| formula | symmetry | case | functional | remark | result |
|---|---|---|---|---|---|
| ordered Mg$_{0.125}$Zn$_{0.875}$O | C2/m, #12 | neutral O$_\text{i}$ defect, 48-atom host supercell | HSE06 | - | calculated largest spacing between adjacent energy levels near the Fermi level 3.187 eV; calculated HOMO-LUMO gap 3.187 eV |
| TiSn3S8 | P2/m | - | N12-SX | - | calculated bandgap 1.20 eV |
| (010) Mn$_2$TiS$_4$ surface | C2/m, #12 | d$_{slab}$ = 8.2 Å | BEEF-vdW | - | net spin moment 1.04 μB/atom |
| ZnIn$_3$AsSe$_4$ | P1, #1 | Ge$_\text{In}$ defect (site 2 of 3), 1 out of 12 | PBEsol | doubtful: the moment doesn't fit the electron count, so bands are partly filled on this k-mesh | net magnetic moment of the simulation cell (spin only) 0.888 Bohr magnetons; largest local spin magnetic moment μ$_{spin}$ 0.133 Bohr magnetons |
| trirutile ZnTa$_2$O$_6$ | - | Ni$_\text{Zn}$ defect, 1 out of 4 | r2SCAN | - | net magnetic moment of the simulation cell (spin only) 2 Bohr magnetons; largest local spin magnetic moment μ$_{spin}$ 1.693 Bohr magnetons |
| ScHfN$_2$ | P6$_3$/mmc, #194 | neutral v$_\text{N}$ defect, 32-atom host supercell | r2SCAN+SOC | - | DOS within ~0.4 eV of E$_F$ 0.283 states/eV per atom |
| AgLuTe$_2$ | P$\bar{3}$m1, #164 | - | HSE06 | - | V/N 28.3 Å³ per atom |
| Sc$_2$AgAl$_2$ | P4/mbm, #127 | Pt$_\text{Ag}$ defect, 1 out of 6 | r2SCAN | - | DOS within ~0.4 eV of E$_F$ 0.657 states/eV per atom |
| SnGe$_{11}$ | P$\bar{4}$m2, #115 | neutral v$_\text{Ge}$ defect (site 1 of 6), 24-atom cell, Ge-rich growth conditions | BEEF-vdW | doubtful: it includes the strain energy of another functional's geometry | ΔE$_f$ 2.05 eV |
| (110) Co$_3$Ga$_2$Al surface | P4/mmm, #123 | d$_{slab}$ = 4.0 Å | PBEsol | - | surface energy σ 2.09 J/m2 |
| cubic K2MnH6 | Fm-3m | - | PBEsol | - | Voigt-Reuss-Hill Poisson ratio ν$_{VRH}$ 0.264; longitudinal sound velocity v$_l$ (polycrystalline) 3.965 km s⁻¹; polycrystalline transverse sound velocity 2.245 km s⁻¹; Θ$_D$ (elastic) 303.8 K |
| KH$_2$MnPO$_5$ | Pmn2$_1$, #31 | - | PBEsol | not the ground state; doubtful | hole eff. mass (directional harmonic avg.) 2.436 m_e |
| (110) Sc$_5$PtAu$_4$ surface | P4/mmm, #123 | d$_{slab}$ = 4.7 Å | PBEsol | - | surface energy σ 1.27 J/m2 |
| Ru$_2$NiCuAl$_2$ | P4mm, #99 | neutral Ni$_\text{Al}$ defect (8-fold site), 24-atom host supercell | rVV10 | - | DOS within ~0.4 eV of E$_F$ 0.899 states/eV per atom |
| PbHgZn$_2$Te$_4$ | Pmm2, #25 | neutral Te$_\text{i}$ defect, 32-atom host supercell | HISS | - | calculated largest spacing between adjacent energy levels near the Fermi level 1.675 eV; calculated HOMO-LUMO gap 1.675 eV |
| Cs2CuBrCl6 | I4/mmm | (100) surface, 7.5 Å film | r2SCAN | - | ionization potential 7.01 eV |
| RuCo$_8$S$_8$ | I4/mmm, #139 | Cl$_\text{S}$ defect (4-fold site), 1 out of 16 | PBEsol | - | ΔE$_{sub}$ 1.08 eV |
| Ta$_2$VO$_6$ | P4$_2$/mnm, #136 | Ge$_\text{O}$ defect (site 1 of 2), 1 out of 24 | OFR2 | not the ground state; doubtful: it includes the strain energy of another functional's geometry | ΔE$_{sub}$ 8.68 eV |
| (100) Pd$_4$Cu$_3$Sn$_2$ surface | C2/m, #12 | d$_{slab}$ = 8.0 Å | HSE06 | doubtful: it includes the strain energy of another functional's geometry | surface energy σ 1.37 J/m2 |
| BaNiRuGe$_2$ | I$\bar{4}$m2, #119 | - | HSEsol | - | DOS within ~0.4 eV of E$_F$ 0.244 states/eV per atom |
| Sc3In3Ga2N8 | C2/m | P substituting for N (site 5 of 5), 1 in 24 | r2SCAN | - | unit-cell edge length a 10.10 Å; lattice constant b 4.586 Å; lattice constant c 9.051 Å; mean dopant-site bond length (CN = 6) 2.446 Å; change in average atomic volume 2.787 % |
| InAl3As4 | P1 | - | PBEsol | - | V/N 24.0 Å³ per atom |
| CaCr$_2$B$_6$ | Immm, #71 | - | r2SCAN | - | calculated bandgap 0.00 eV |
| Sr$_2$LuWO$_6$ | C2/m, #12 | - | r2SCAN | - | unit-cell edge length a 9.938 Å; lattice constant b 5.763 Å; lattice constant c 5.810 Å |